[RPA@PBEsol//r2SCAN+rVV10] SiMe3Cl adsorbed on dried amorphous SiO2, with strained, exposed Si and 1.4 free OH per nm², associative (non-dissociative) adsorption at 0.69 nm⁻² (remark: not checked against measurements; one small patch, and a learned potential made the glass; the surface is metastable, as it has a lower form): ΔE_ads (negative means binding) = -0.47 eV
[RPBE//rev-vdW-DF2] cod adsorbed on Cu(111), cod: 1,5-cyclooctadiene (remark: the same calculation in rev-vdW-DF2 missed its lab check): binding energy to the surface (negative if bound) = 0.47 eV, ΔE_f [CH4(g)/H2(g) reference] = 9.77 eV
[ωB97M-V//r2SCAN+rVV10] phenol adsorbed on Si(100)-(2×1), with one OH and one H on each dimer, and every OH on the same side of the row, coverage 0.85 per nm², intact (remark: not checked against measurements): ΔE_ads (negative means binding) = -0.84 eV
[vdW-DF2] NMe3 adsorbed on bare W(110), associative (non-dissociative) adsorption at 0.88 nm⁻² (remark: the same calculation in r2SCAN+rVV10 missed its lab check): ΔE_ads (negative means binding) = -0.85 eV
[rev-vdW-DF2] SiF4 on CsCl-structured RuSi(110), mixed Ru/Si termination (remark: this method missed its lab check): binding energy to the surface (negative if bound) = -0.20 eV, reaction energy to form it from the gases HF, SiH4 and H2 = -5.35 eV
[r2SCAN+rVV10//rev-vdW-DF2] SiCl3N(C(CH3)(NCH3))(CH3) on Ni/Si-terminated NiSi(111) (remark: the same calculation in rev-vdW-DF2 missed its lab check; a lower, chelated state may have been missed): binding energy to the surface (negative if bound) = -1.48 eV, formation energy referenced to gas-phase CH4, NH3, SiH4, HCl and H2 = 0.45 eV
[r2SCAN+rVV10//rev-vdW-DF2] CH3CN/Ir(111) (remark: the same calculation in rev-vdW-DF2 missed its lab check): binding energy to the surface (negative if bound) = -1.60 eV, reaction energy to form it from the gases CH4, NH3 and H2 = 2.23 eV
[r2SCAN+rVV10//rev-vdW-DF2] adsorbed Si(CH3)3(OC(CH3)(CHC(CH3)(O))) species on the (0001) facet of Co (remark: the same calculation in rev-vdW-DF2 missed its lab check): binding energy to the surface (negative if bound) = -2.29 eV, formation energy ΔE_f with respect to gaseous CH4, H2O, SiH4 and H2 = 4.16 eV
[r2SCAN+rVV10//rev-vdW-DF2] SiI2(CH3)2/Mo(110) (remark: the same calculation in rev-vdW-DF2 missed its lab check; some starts fell apart, so it may be short-lived): binding energy to the surface (negative if bound) = -1.61 eV, formation energy ΔE_f with respect to gaseous CH4, SiH4, HI and H2 = -2.80 eV
[RPBE//rev-vdW-DF2] SiCl3N(CH3)2 on Si-terminated hexagonal MoSi2(10-11) (remark: the same calculation in rev-vdW-DF2 missed its lab check): binding energy to the surface (negative if bound) = 0.32 eV, formation energy referenced to gas-phase CH4, NH3, SiH4, HCl and H2 = 0.13 eV
[RPBE-D3//r2SCAN+rVV10] NH3 on amorphous HfO2 (6.7 F per nm²), associative (non-dissociative) adsorption at 0.84 nm⁻² (remark: not checked against measurements; one small patch, and a learned potential made the glass; the surface is metastable, as it has a lower form; a bond of the surface opens): ΔE_ads (negative means binding) = -1.43 eV
[RPBE//rev-vdW-DF2] cyclo[C(CH2CH3)(SiH3)CHCHCHCH] ring on Ni-terminated Ni2Si(100), δ phase, axes ordered b < a < c (remark: the same calculation in rev-vdW-DF2 missed its lab check): binding energy to the surface (negative if bound) = -1.44 eV, reaction energy to form it from the gases CH4, SiH4 and H2 = 6.88 eV